Relaxed structures from a DFT study of these cases:
- tetrakis(ethylmethylamido)hafnium adsorbed on bare WC(0001), ending in W
- the reaction Hf(NEtMe)4 → C12H31HfN4* + H* (by C-H scission; Hf(NEtMe)4 = tetrakis(ethylmethylamido)hafnium) on bare WC(0001), ending in W
- the reaction Hf(NEtMe)4 → Hf(NEtMe)3* + NEtMe* (Hf(NEtMe)4 = tetrakis(ethylmethylamido)hafnium) on bare WC(0001), ending in W

They can include metastable forms and reference structures, such as a clean host or a free molecule. Learned potentials proposed many of the starting structures, and made any amorphous part.

A slab (C48H32HfN4W48), relaxed in r2SCAN+rVV10 with the first 36 atoms held:
133
Lattice="10.0706 0 0 -5.0353 8.7213 0 0 0 30" pbc="T T F"
W 0 0 6
W 5.035 0 6
W 2.518 1.454 6
W 7.553 1.454 6
W 0 2.907 6
W 5.035 2.907 6
W -2.518 4.361 6
W 2.518 4.361 6
W 0 5.814 6
W 5.035 5.814 6
W -2.518 7.268 6
W 2.518 7.268 6
C 1.678 0 7.416
C 6.714 0 7.416
C -0.839 1.454 7.416
C 4.196 1.454 7.416
C 1.678 2.907 7.416
C 6.714 2.907 7.416
C -0.839 4.361 7.416
C 4.196 4.361 7.416
C -3.357 5.814 7.416
C 1.678 5.814 7.416
C -0.839 7.268 7.416
C 4.196 7.268 7.416
W 0 0 8.833
W 5.035 0 8.833
W 2.518 1.454 8.833
W 7.553 1.454 8.833
W 0 2.907 8.833
W 5.035 2.907 8.833
W -2.518 4.361 8.833
W 2.518 4.361 8.833
W 0 5.814 8.833
W 5.035 5.814 8.833
W -2.518 7.268 8.833
W 2.518 7.268 8.833
C 6.711 0 10.25
C -0.838 1.455 10.248
C -0.839 4.36 10.249
C 4.197 7.266 10.249
C 1.681 0.003 10.252
C 4.194 1.458 10.259
C 1.684 2.908 10.258
C 6.708 2.908 10.253
C 4.194 4.356 10.26
C 1.68 5.811 10.253
C 6.712 5.814 10.251
C -0.838 7.27 10.25
W 0.003 0.002 11.66
W 5.033 0.005 11.67
W 2.522 1.459 11.682
W 7.549 1.455 11.661
W 0.005 2.908 11.665
W 5.029 2.907 11.687
W 2.521 4.356 11.683
W 7.548 4.36 11.664
W 0.002 5.813 11.663
W 5.032 5.809 11.67
W -2.516 7.271 11.663
W 2.519 7.265 11.662
C 1.683 0.004 13.101
C 4.187 1.47 13.146
C 9.229 1.454 13.08
C 1.698 2.908 13.136
C 6.706 2.907 13.107
C 4.188 4.343 13.147
C -0.844 4.364 13.086
C -3.356 5.82 13.09
C 1.681 5.81 13.104
C -0.838 7.264 13.091
C 4.199 7.272 13.086
C 1.683 8.719 13.089
W 7.575 1.46 14.441
W -0.033 2.909 14.424
W -2.502 4.36 14.444
W -0.007 5.831 14.446
W 5.053 5.842 14.437
W -2.529 7.254 14.449
W 2.508 7.284 14.443
W 0.019 8.693 14.439
W 5.028 8.708 14.435
W 2.494 1.425 14.541
W 2.499 4.392 14.546
W 5.068 2.893 14.565
H 0.315 0.133 16.749
H 7.976 1.651 16.683
H -2.668 7.672 16.698
H 0.424 5.796 16.785
H 2.528 6.876 16.753
H 5.586 0.763 16.93
N 2.235 1.047 16.869
N 5.423 2.853 16.92
H 7.195 4.038 16.863
N 2.289 4.785 16.87
H 4.024 5.954 16.903
H 0.298 1.901 16.977
H 0.309 4.039 17.039
H -1.132 8.507 16.974
Hf 3.303 2.907 17.103
H 5.705 4.938 17.141
C 0.831 0.991 17.255
C 0.899 4.919 17.294
C 2.998 6.003 17.28
C -2.178 8.503 17.279
C 6.205 3.998 17.372
C 5.94 1.604 17.539
C 7.446 1.478 17.641
H 7.704 0.469 17.967
H 0.694 0.818 18.33
H 7.881 2.195 18.343
H 6.415 3.967 18.449
H 0.805 5.113 18.369
H 5.514 1.486 18.545
C 3.03 6.328 18.77
C -2.276 8.121 18.751
H 3.729 7.153 18.932
H -1.623 7.263 18.931
H 1.288 2.923 18.959
H -3.286 7.83 19.047
N 3.388 2.915 19.206
H 2.059 6.64 19.158
H 3.377 5.464 19.339
H 3.089 0.227 19.382
C 2.043 2.909 19.753
H 5.343 3.262 19.825
C 4.364 3.069 20.266
H 1.82 2.021 20.364
H 1.852 3.796 20.38
H 4.83 0.986 20.684
H 4.121 3.963 20.87
C 4.497 1.879 21.218
H 3.554 1.643 21.713
H 5.23 2.1 21.997

A slab (C48H32HfN4W48), relaxed in r2SCAN+rVV10 with the first 36 atoms held:
133
Lattice="10.0706 0 0 -5.0353 8.7213 0 0 0 30" pbc="T T F"
W 0 0 6
W 5.035 0 6
W 2.518 1.454 6
W 7.553 1.454 6
W 0 2.907 6
W 5.035 2.907 6
W -2.518 4.361 6
W 2.518 4.361 6
W 0 5.814 6
W 5.035 5.814 6
W -2.518 7.268 6
W 2.518 7.268 6
C 1.678 0 7.416
C 6.714 0 7.416
C -0.839 1.454 7.416
C 4.196 1.454 7.416
C 1.678 2.907 7.416
C 6.714 2.907 7.416
C -0.839 4.361 7.416
C 4.196 4.361 7.416
C -3.357 5.814 7.416
C 1.678 5.814 7.416
C -0.839 7.268 7.416
C 4.196 7.268 7.416
W 0 0 8.833
W 5.035 0 8.833
W 2.518 1.454 8.833
W 7.553 1.454 8.833
W 0 2.907 8.833
W 5.035 2.907 8.833
W -2.518 4.361 8.833
W 2.518 4.361 8.833
W 0 5.814 8.833
W 5.035 5.814 8.833
W -2.518 7.268 8.833
W 2.518 7.268 8.833
C 1.674 0 10.25
C 6.716 0.002 10.261
C -0.842 1.459 10.261
C 4.197 1.456 10.255
C 1.674 2.907 10.254
C 6.718 2.908 10.264
C -0.842 4.358 10.261
C 4.198 4.357 10.253
C -3.356 5.811 10.254
C 1.678 5.815 10.254
C -0.837 7.268 10.254
C 4.197 7.268 10.253
W 5.038 0.002 11.665
W 10.065 0.004 11.666
W 2.513 1.454 11.659
W 7.555 1.459 11.684
W -0.007 2.908 11.679
W 5.042 2.907 11.671
W -2.515 4.357 11.682
W 2.516 4.358 11.66
W -0.001 5.81 11.666
W 5.038 5.81 11.66
W -2.519 7.267 11.658
W 2.519 7.271 11.667
C 6.73 0.009 13.123
C -0.85 1.472 13.141
C 4.189 1.459 13.092
C 1.671 2.907 13.097
C -0.848 4.346 13.136
C 4.199 4.352 13.087
C -3.354 5.814 13.1
C 1.688 5.81 13.094
C -0.841 7.273 13.083
C 4.207 7.263 13.09
C -3.365 8.718 13.085
C 6.74 2.916 13.157
W 2.501 1.455 14.435
W 2.553 4.338 14.438
W 0.016 5.831 14.427
W 5.03 5.818 14.44
W -2.53 7.292 14.432
W 5.031 8.703 14.442
W 5.014 0.006 14.459
W 0.029 2.909 14.539
W 5.011 2.885 14.462
W 2.542 7.235 14.453
W 7.542 1.45 14.56
W -2.51 4.437 14.55
H 0.851 7.267 15.454
C 5.766 1.419 16.192
H 5.119 0.561 16.52
H 2.191 1.634 16.648
H 5.176 2.283 16.597
H 0.048 0.1 16.846
N 7.09 1.307 16.782
H 2.182 4.17 16.86
N -2.684 4.796 16.92
H 5.515 5.788 16.89
H -2.482 6.888 16.864
H 2.608 7.978 16.867
N 0.494 2.874 16.975
H -0.979 6.009 16.984
Hf -1.644 2.943 17.096
H 5.405 4.038 17.092
H 0.638 4.994 17.086
C 1.36 1.769 17.391
C 1.19 4.098 17.364
C 5.998 4.905 17.367
C -1.999 6.016 17.369
C 7.333 0.075 17.552
C 0.685 0.455 17.673
H 0.388 7.796 17.832
H -3.601 8.405 17.85
H 8.197 0.272 18.185
H 1.904 2.069 18.3
H 1.392 4.118 18.446
H 5.919 5.052 18.45
C 1.148 8.313 18.42
H 0.049 0.539 18.556
C -1.97 6.265 18.875
H 5.708 0.414 18.959
H 6.31 2.849 19.049
H -1.349 7.138 19.079
N 8.412 2.765 19.186
H 1.531 7.602 19.155
H -2.957 6.465 19.295
H -1.542 5.404 19.395
H 0.354 2.756 19.677
C 7.099 2.804 19.805
C -0.61 2.753 20.187
H 6.891 1.917 20.418
H 6.978 3.687 20.457
H 9.381 0.619 20.612
H -0.645 3.681 20.79
C -0.647 1.567 21.154
H 0.25 1.563 21.777
H 8.563 1.609 21.823

A slab (C48H32HfN4W48), relaxed in r2SCAN+rVV10 with the first 36 atoms held:
133
Lattice="10.0706 0 0 -5.0353 8.7213 0 0 0 30" pbc="T T F"
W 0 0 6
W 5.035 0 6
W 2.518 1.454 6
W 7.553 1.454 6
W 0 2.907 6
W 5.035 2.907 6
W -2.518 4.361 6
W 2.518 4.361 6
W 0 5.814 6
W 5.035 5.814 6
W -2.518 7.268 6
W 2.518 7.268 6
C 1.678 0 7.416
C 6.714 0 7.416
C -0.839 1.454 7.416
C 4.196 1.454 7.416
C 1.678 2.907 7.416
C 6.714 2.907 7.416
C -0.839 4.361 7.416
C 4.196 4.361 7.416
C -3.357 5.814 7.416
C 1.678 5.814 7.416
C -0.839 7.268 7.416
C 4.196 7.268 7.416
W 0 0 8.833
W 5.035 0 8.833
W 2.518 1.454 8.833
W 7.553 1.454 8.833
W 0 2.907 8.833
W 5.035 2.907 8.833
W -2.518 4.361 8.833
W 2.518 4.361 8.833
W 0 5.814 8.833
W 5.035 5.814 8.833
W -2.518 7.268 8.833
W 2.518 7.268 8.833
C 1.678 2.907 10.249
C 1.678 5.814 10.249
C -0.84 7.268 10.248
C 4.197 7.267 10.249
C 1.678 0.001 10.25
C 6.715 0.004 10.252
C 4.199 1.458 10.254
C 9.227 1.455 10.254
C 6.714 2.907 10.265
C -0.844 4.359 10.254
C 4.199 4.357 10.254
C -3.355 5.81 10.253
W 5.037 0.005 11.664
W 10.067 0.001 11.664
W 2.519 1.457 11.664
W 7.551 1.458 11.686
W -0.004 2.907 11.667
W 5.041 2.908 11.687
W 2.52 4.357 11.662
W 7.551 4.356 11.688
W -0.004 5.814 11.661
W 5.039 5.809 11.666
W -2.518 7.265 11.662
W 2.519 7.271 11.66
C 1.673 0.002 13.088
C 6.719 0.005 13.098
C 4.201 1.467 13.105
C 9.223 1.453 13.108
C 1.678 2.909 13.091
C 4.203 4.348 13.104
C -0.846 4.363 13.105
C -3.349 5.806 13.104
C 1.677 5.813 13.081
C -0.843 7.27 13.086
C 4.196 7.267 13.091
C 6.716 2.905 13.179
W 2.507 1.448 14.445
W 0.003 2.91 14.439
W 2.507 4.368 14.439
W 0.011 5.827 14.442
W 5.033 5.813 14.43
W 2.511 7.245 14.436
W -2.52 7.288 14.44
W -0.005 8.719 14.426
W -5.027 8.714 14.455
W 7.573 1.401 14.551
W 4.995 2.908 14.564
W -2.483 4.405 14.558
H 4.508 8.575 16.632
H -0.38 5.783 16.684
H 2.388 7.59 16.846
N 7.772 0.974 16.872
H -0.3 1.588 16.947
H 2.851 1.815 16.892
N 4.65 2.943 16.917
H 0.354 3.422 16.868
H 2.896 4.103 16.911
N -2.27 4.811 16.935
H 4.373 5.026 16.899
H -2.673 6.91 16.901
H 5.967 5.895 17.023
H 0.935 8.574 17.025
H 4.311 0.848 17.113
Hf 6.811 2.905 17.124
C 9.178 0.733 17.24
C -3.069 5.971 17.347
C 1.985 8.519 17.313
C 3.854 1.799 17.377
C 3.916 4.149 17.356
C -0.904 5.108 17.411
C -0.021 3.941 17.762
H 0.869 4.307 18.28
H -0.987 5.746 18.302
H -0.535 3.233 18.417
H -3.044 6.112 18.439
H 2.049 8.365 18.397
H 3.676 1.822 18.459
C 9.469 0.38 18.696
H 0.477 0.453 18.859
C 3.789 4.384 18.857
H 3.303 5.351 19.016
H 4.132 8.085 18.957
H 5.709 1.264 19.132
N 6.935 2.981 19.219
H 4.775 4.41 19.325
H 8.968 1.079 19.369
H 3.186 3.629 19.363
H -2.165 4.757 19.672
C 6.202 1.908 19.867
C 7.438 3.924 20.198
H 6.838 1.248 20.474
H 5.408 2.298 20.527
H -0.74 2.964 20.688
H 6.596 4.352 20.774
C -1.619 3.364 21.198
H 8.026 2.57 21.813
H -1.286 4.156 21.872

A slab (C48H32HfN4W48), relaxed in r2SCAN+rVV10 with the first 36 atoms held:
133
Lattice="10.0706 0 0 -5.0353 8.7213 0 0 0 30" pbc="T T F"
W 0 0 6
W 5.035 0 6
W 2.518 1.454 6
W 7.553 1.454 6
W 0 2.907 6
W 5.035 2.907 6
W -2.518 4.361 6
W 2.518 4.361 6
W 0 5.814 6
W 5.035 5.814 6
W -2.518 7.268 6
W 2.518 7.268 6
C 1.678 0 7.416
C 6.714 0 7.416
C -0.839 1.454 7.416
C 4.196 1.454 7.416
C 1.678 2.907 7.416
C 6.714 2.907 7.416
C -0.839 4.361 7.416
C 4.196 4.361 7.416
C -3.357 5.814 7.416
C 1.678 5.814 7.416
C -0.839 7.268 7.416
C 4.196 7.268 7.416
W 0 0 8.833
W 5.035 0 8.833
W 2.518 1.454 8.833
W 7.553 1.454 8.833
W 0 2.907 8.833
W 5.035 2.907 8.833
W -2.518 4.361 8.833
W 2.518 4.361 8.833
W 0 5.814 8.833
W 5.035 5.814 8.833
W -2.518 7.268 8.833
W 2.518 7.268 8.833
C 1.678 0.002 10.252
C 6.714 0 10.255
C -0.84 1.455 10.254
C 4.198 1.457 10.261
C 1.681 2.91 10.258
C 6.71 2.908 10.258
C -0.84 4.362 10.252
C 4.197 4.36 10.268
C 1.682 5.809 10.257
C 6.709 5.814 10.257
C -0.839 7.269 10.253
C 4.198 7.263 10.257
W 5.035 0.001 11.666
W 2.517 1.459 11.667
W 7.548 1.458 11.667
W 0.003 2.911 11.661
W 5.034 2.911 11.682
W 2.525 4.357 11.684
W 7.548 4.363 11.665
W 0.003 5.813 11.659
W 5.035 5.808 11.682
W -2.522 7.27 11.661
W 2.522 7.261 11.665
W 5.033 8.72 11.66
C 1.676 0.003 13.095
C 6.715 0 13.089
C -0.836 1.458 13.089
C 4.199 1.463 13.116
C 1.684 2.915 13.114
C 6.702 2.915 13.116
C -0.84 4.366 13.094
C 1.686 5.793 13.101
C 6.706 5.815 13.107
C -0.85 7.264 13.09
C 4.211 7.252 13.105
C 4.2 4.358 13.187
W 0.006 0.017 14.437
W -0.013 2.9 14.438
W -2.509 4.359 14.447
W -0.009 5.826 14.434
W -2.52 7.26 14.437
W 2.528 7.258 14.429
W 2.495 1.457 14.459
W 7.588 1.474 14.453
W 5.058 5.853 14.548
W 0.004 8.695 14.461
W 5.049 2.875 14.561
W 2.462 4.383 14.554
H 1.7 8.695 15.516
C 4.177 1.35 16.12
H 4.54 0.33 16.457
H 3.104 1.28 16.485
H -2.831 7.058 16.681
N 4.917 2.414 16.778
H 7.432 4.42 16.818
H 6.974 1.881 16.915
H 0.35 5.66 16.904
H 4.999 8.326 16.922
H 0.293 3.263 16.962
N 2.062 4.434 16.956
N 5.308 6.216 16.994
H 1.864 6.516 17.017
Hf 4.177 4.397 17.119
H 1.77 2.338 17.194
H 3.538 7.38 17.167
C 1.294 3.282 17.442
C 1.345 5.639 17.405
C -3.368 6.398 17.411
C 4.594 7.42 17.422
C 6.086 1.978 17.571
C -2.588 5.136 17.657
H -1.535 5.365 17.819
H 0.915 8.535 17.754
H 6.311 2.798 18.253
H -3.348 6.994 18.336
C 5.903 0.706 18.379
H 1.135 3.322 18.524
H 7.095 4.618 18.536
H 4.701 7.583 18.505
H 4.955 0.702 18.921
C 1.15 5.789 18.913
H 6.713 0.631 19.11
H 3.242 2.501 19.095
H 0.741 6.779 19.122
N 4.356 4.287 19.209
H 0.455 5.06 19.33
H 2.107 5.692 19.432
H 5.367 6.031 19.685
C 3.692 3.16 19.842
C 4.894 5.196 20.203
H 4.379 2.539 20.432
H 2.885 3.486 20.52
H 6.707 4.065 20.624
H 4.076 5.63 20.808
C 5.912 4.583 21.168
H 6.372 5.366 21.774
H 5.453 3.868 21.851

A slab (C48H32HfN4W48), relaxed in r2SCAN+rVV10 with the first 36 atoms held:
133
Lattice="10.0706 0 0 -5.0353 8.7213 0 0 0 30" pbc="T T F"
W 0 0 6
W 5.035 0 6
W 2.518 1.454 6
W 7.553 1.454 6
W 0 2.907 6
W 5.035 2.907 6
W -2.518 4.361 6
W 2.518 4.361 6
W 0 5.814 6
W 5.035 5.814 6
W -2.518 7.268 6
W 2.518 7.268 6
C 1.678 0 7.416
C 6.714 0 7.416
C -0.839 1.454 7.416
C 4.196 1.454 7.416
C 1.678 2.907 7.416
C 6.714 2.907 7.416
C -0.839 4.361 7.416
C 4.196 4.361 7.416
C -3.357 5.814 7.416
C 1.678 5.814 7.416
C -0.839 7.268 7.416
C 4.196 7.268 7.416
W 0 0 8.833
W 5.035 0 8.833
W 2.518 1.454 8.833
W 7.553 1.454 8.833
W 0 2.907 8.833
W 5.035 2.907 8.833
W -2.518 4.361 8.833
W 2.518 4.361 8.833
W 0 5.814 8.833
W 5.035 5.814 8.833
W -2.518 7.268 8.833
W 2.518 7.268 8.833
C -0.837 1.451 10.249
C 6.71 2.907 10.247
C -0.837 4.363 10.249
C 4.191 1.451 10.26
C 1.683 2.904 10.254
C 4.195 4.36 10.251
C -3.356 5.819 10.252
C 1.677 5.814 10.252
C -0.84 7.272 10.259
C 4.197 7.27 10.251
C -3.352 8.72 10.26
C 1.674 8.72 10.252
W 5.03 0.001 11.683
W 2.52 1.448 11.688
W 7.55 1.452 11.656
W 0.005 2.905 11.66
W 5.028 2.903 11.668
W -2.519 4.364 11.656
W 2.518 4.358 11.668
W 0.001 5.82 11.67
W 5.035 5.817 11.663
W -2.514 7.272 11.683
W 2.514 7.268 11.666
W -5.028 8.719 11.669
C 6.71 0.002 13.095
C 4.178 1.44 13.144
C 9.231 1.45 13.08
C 1.683 2.903 13.11
C 6.708 2.91 13.073
C -0.837 4.36 13.08
C 4.19 4.364 13.094
C 1.677 5.813 13.104
C 6.712 5.816 13.097
C -0.832 7.285 13.14
C 4.196 7.272 13.094
C -3.337 8.71 13.147
W 7.574 1.47 14.42
W -0.025 2.925 14.424
W 5.037 2.939 14.439
W 7.532 4.334 14.421
W 5.037 5.809 14.445
W 2.526 7.282 14.446
W 5.083 0.045 14.544
W 2.517 4.359 14.467
W 0.012 5.79 14.455
W -2.488 7.218 14.525
W 5.01 8.712 14.453
W 2.464 1.456 14.563
H -0.732 5.156 16.459
H -0.099 0.817 16.555
H 2.195 4.608 16.575
H 5.046 6.362 16.77
H 1.71 7.27 16.798
N 5.504 0.254 16.887
N 1.911 1.487 16.879
H 6.553 2.113 16.941
H 7.01 4.725 16.944
N -2.182 6.63 17.022
H -0.05 6.744 16.975
H -3.976 8.249 16.992
H 7.577 0.063 17.113
H 4.808 2.246 17.063
H 0.542 3.056 17.12
Hf -1.644 8.668 17.138
C 0.806 0.575 17.185
C -0.852 6.032 17.166
H 3.512 3.646 17.338
C 5.665 1.628 17.379
C 2.466 3.923 17.418
C 1.636 8.215 17.373
C 1.526 2.749 17.533
C -3.114 5.639 17.574
C 5.509 6.028 17.717
H 4.945 5.166 18.076
H 0.477 0.662 18.23
H -0.693 5.602 18.166
H 2.35 4.581 18.286
H 5.372 6.844 18.43
H 5.736 1.672 18.471
H 1.348 2.532 18.596
H -2.741 5.336 18.565
C 1.657 7.879 18.861
H 0.817 7.246 19.146
H 2.584 7.346 19.091
N 3.336 0.125 19.232
H 3.584 2.218 19.245
H 6.661 0.052 19.485
H -1.636 6.801 19.619
C 3.47 1.383 19.939
C -1.738 7.739 20.17
H -3.892 7.62 20.375
H 4.356 1.383 20.598
H 2.604 1.616 20.575
H -0.868 7.791 20.85
C -3.009 7.662 21.016
H -2.997 6.767 21.643
H -3.112 8.524 21.676

A slab (C48H32HfN4W48), relaxed in r2SCAN+rVV10 with the first 36 atoms held:
133
Lattice="10.0706 0 0 -5.0353 8.7213 0 0 0 30" pbc="T T F"
W 0 0 6
W 5.035 0 6
W 2.518 1.454 6
W 7.553 1.454 6
W 0 2.907 6
W 5.035 2.907 6
W -2.518 4.361 6
W 2.518 4.361 6
W 0 5.814 6
W 5.035 5.814 6
W -2.518 7.268 6
W 2.518 7.268 6
C 1.678 0 7.416
C 6.714 0 7.416
C -0.839 1.454 7.416
C 4.196 1.454 7.416
C 1.678 2.907 7.416
C 6.714 2.907 7.416
C -0.839 4.361 7.416
C 4.196 4.361 7.416
C -3.357 5.814 7.416
C 1.678 5.814 7.416
C -0.839 7.268 7.416
C 4.196 7.268 7.416
W 0 0 8.833
W 5.035 0 8.833
W 2.518 1.454 8.833
W 7.553 1.454 8.833
W 0 2.907 8.833
W 5.035 2.907 8.833
W -2.518 4.361 8.833
W 2.518 4.361 8.833
W 0 5.814 8.833
W 5.035 5.814 8.833
W -2.518 7.268 8.833
W 2.518 7.268 8.833
C 1.681 0.004 10.25
C -0.839 1.457 10.248
C -0.84 4.36 10.249
C 6.712 5.814 10.249
C 4.196 7.266 10.247
C 4.196 1.458 10.258
C 1.684 2.908 10.257
C 6.71 2.908 10.255
C 4.194 4.356 10.258
C 1.68 5.811 10.255
C -0.838 7.269 10.251
C 1.676 8.72 10.253
W 0.002 0.004 11.656
W 5.035 0.006 11.671
W 2.523 1.459 11.677
W 7.55 1.455 11.665
W 0.004 2.907 11.664
W 5.032 2.908 11.686
W 2.52 4.357 11.684
W 7.547 4.358 11.664
W 0 5.811 11.665
W 5.031 5.809 11.666
W -2.516 7.271 11.661
W 2.518 7.266 11.664
C 1.679 0.005 13.093
C 6.726 0.013 13.105
C 4.189 1.475 13.134
C 9.22 1.455 13.081
C 1.695 2.908 13.133
C 6.718 2.892 13.119
C 4.186 4.345 13.141
C -0.852 4.357 13.084
C -3.356 5.818 13.086
C 1.683 5.806 13.112
C -0.84 7.266 13.092
C 4.203 7.277 13.076
W -0.017 2.909 14.421
W -2.511 4.376 14.446
W -0.018 5.815 14.444
W 5.042 5.85 14.428
W -2.546 7.256 14.445
W 2.52 7.269 14.44
W 0.008 8.698 14.435
W 5.034 8.715 14.426
W 2.507 1.421 14.528
W 7.595 1.47 14.537
W 5.059 2.908 14.549
W 2.506 4.368 14.556
H 0.848 7.278 15.461
H -2.652 7.631 16.632
H 0.355 0.089 16.7
H 7.253 4.107 16.685
N 2.269 1.007 16.845
C 7.553 1.479 16.771
N 5.49 2.9 16.842
H 2.595 6.817 16.819
H 0.331 1.86 16.944
N 2.356 4.722 16.893
H 4.084 5.897 16.898
H -1.105 8.459 16.932
H 0.45 5.66 16.99
H 7.925 0.51 17.131
H 5.545 0.813 17.088
Hf 3.381 2.85 17.097
H 0.416 3.909 17.145
H 5.775 4.991 17.111
C 0.862 0.949 17.216
H 8.229 2.222 17.215
C -2.154 8.454 17.227
C 6.289 4.043 17.254
C 3.071 5.936 17.311
C 6.167 1.679 17.352
C 0.991 4.794 17.418
H 0.709 0.762 18.286
H 6.608 3.958 18.303
H 6.187 1.745 18.452
H 0.974 4.908 18.507
C -2.259 8.029 18.688
C 3.154 6.232 18.805
H -1.64 7.14 18.833
H 3.829 7.079 18.95
H -3.277 7.77 18.981
H 1.389 2.711 19.073
N 3.499 2.809 19.189
H 2.189 6.509 19.233
H 3.147 0.099 19.34
H 3.547 5.371 19.349
H 5.459 3.277 19.707
C 2.192 2.734 19.817
C 4.535 2.961 20.193
H 5.166 0.893 20.366
H 2.056 1.837 20.439
H 2.001 3.609 20.461
H 4.261 3.775 20.888
C 4.824 1.704 21.013
H 3.94 1.358 21.553
H 5.604 1.903 21.752

A slab (C48H32HfN4W48), relaxed in r2SCAN+rVV10 with the first 36 atoms held:
133
Lattice="10.0706 0 0 -5.0353 8.7213 0 0 0 30" pbc="T T F"
W 0 0 6
W 5.035 0 6
W 2.518 1.454 6
W 7.553 1.454 6
W 0 2.907 6
W 5.035 2.907 6
W -2.518 4.361 6
W 2.518 4.361 6
W 0 5.814 6
W 5.035 5.814 6
W -2.518 7.268 6
W 2.518 7.268 6
C 1.678 0 7.416
C 6.714 0 7.416
C -0.839 1.454 7.416
C 4.196 1.454 7.416
C 1.678 2.907 7.416
C 6.714 2.907 7.416
C -0.839 4.361 7.416
C 4.196 4.361 7.416
C -3.357 5.814 7.416
C 1.678 5.814 7.416
C -0.839 7.268 7.416
C 4.196 7.268 7.416
W 0 0 8.833
W 5.035 0 8.833
W 2.518 1.454 8.833
W 7.553 1.454 8.833
W 0 2.907 8.833
W 5.035 2.907 8.833
W -2.518 4.361 8.833
W 2.518 4.361 8.833
W 0 5.814 8.833
W 5.035 5.814 8.833
W -2.518 7.268 8.833
W 2.518 7.268 8.833
C 1.68 0.003 10.253
C 6.713 0.002 10.253
C -0.841 1.456 10.252
C 4.196 1.46 10.263
C 1.682 2.908 10.26
C 6.709 2.908 10.264
C -0.841 4.36 10.251
C 4.196 4.355 10.265
C 1.682 5.811 10.253
C 6.711 5.814 10.254
C -0.838 7.271 10.251
C 4.198 7.263 10.251
W 0.002 0 11.655
W 5.033 0.006 11.665
W 2.518 1.458 11.678
W 7.552 1.454 11.669
W 0.001 2.907 11.666
W 5.029 2.907 11.698
W 2.518 4.356 11.678
W 7.55 4.361 11.664
W 0.002 5.814 11.656
W 5.033 5.806 11.671
W -2.517 7.273 11.659
W 2.52 7.264 11.657
C 1.675 0.005 13.096
C -0.84 1.455 13.085
C 4.172 1.458 13.148
C 1.686 2.905 13.138
C 6.726 2.904 13.139
C -0.844 4.369 13.085
C -3.353 5.823 13.098
C 1.681 5.809 13.094
C -0.836 7.27 13.086
C 4.203 7.263 13.086
C 1.682 8.718 13.094
C 4.177 4.347 13.155
W -0.029 2.918 14.43
W 0.006 5.833 14.43
W -2.523 7.27 14.441
W 2.519 7.28 14.429
W 0.012 8.678 14.431
W 5.015 8.719 14.425
W 2.47 1.417 14.533
W 7.566 1.444 14.491
W -2.484 4.408 14.457
W 2.489 4.394 14.534
W 5.056 5.832 14.455
W 5.044 2.87 14.559
N 6.561 2.335 16.225
H 7.079 4.475 16.373
H 5.838 0.442 16.748
H -2.628 7.683 16.741
H 2.747 6.831 16.81
H 0.366 0.152 16.89
N 2.28 1.057 16.898
C 7.149 3.484 16.918
N 2.373 4.76 16.891
H 0.551 5.839 16.878
H 4.187 5.811 16.901
H -1.084 8.517 16.948
Hf 3.353 2.889 17.011
H 0.349 1.914 17.055
H 0.382 4.084 17.081
C 6.228 1.326 17.264
H -1.903 3.308 17.27
C 3.171 5.927 17.306
C -2.117 8.515 17.294
C 0.894 1.018 17.353
C 1.001 4.938 17.356
H 8.191 0.481 17.465
H 6.515 3.78 17.769
H 5.436 1.709 17.93
C 7.4 0.865 18.115
H 0.814 0.895 18.442
H 0.942 5.087 18.442
H 7.809 1.661 18.741
H 7.071 0.06 18.774
C 3.292 6.213 18.799
C -2.145 8.147 18.773
H 3.93 7.091 18.926
H -1.518 7.263 18.919
N 3.883 2.935 19.046
H 1.764 2.977 19.002
H -3.146 7.901 19.131
H 3.756 5.372 19.312
H 2.333 6.433 19.271
H 3.296 0.236 19.382
H 5.901 3.212 19.478
C 2.595 2.96 19.722
C 4.964 3.03 20.009
H 5.357 0.916 20.297
H 2.416 2.079 20.354
H 2.474 3.856 20.352
H 4.808 3.91 20.657
C 5.15 1.802 20.9
H 4.266 1.6 21.507
H 5.99 1.954 21.581
